Calculated properties

Mn2Cr(BO3)3 (#15) / DFT-HSE06 / computed E_gap 2.16 eV